With rev-vdW-DF2, we obtain for the splitting of CH3* into CH2* and H* on the (110) face of molybdenum already carrying 7.1 CH3 per square nanometer (simulation cell of 1.12 nm² in the surface plane) (remark: not checked against measurements; the layer rearranges into a higher form than its reference, and a lower one may exist) a reaction energy (each species adsorbed separately) of -0.37 eV.

Calculations on the reaction Ru(dmbd)(CO)3* → Ru(dmbd)(CO)2* + CO* on Ru(10-11) (dmbd: 2,3-dimethylbutadiene) with optB88-vdW//rev-vdW-DF2 (remark: this method puts whole depositions too far uphill) yield a reaction energy (each species adsorbed separately) of -0.59 eV.

Calculations on the reaction O-H* + O-GaMe2* → (O)2GaMe* + CH4 (later ligand exchange; following O-H* + GaMe3 → O-GaMe2* + CH4; the grafted Ga is bonded to one O and one OH of the surface) on amorphous SiO2 with 4.1 OH per nm² (1.45 nm² cell) with ωB97M-V//r2SCAN+rVV10 (remark: not checked against measurements; one patch of a glass that a learned potential made) yield a reaction energy (to the separated products) of -0.05 eV, a reaction energy (to the separated products, at the best site found) of -0.17 eV, a reaction energy (to the adsorbed products, before desorption) of -0.20 eV and a desorption energy of the gaseous product of 0.14 eV.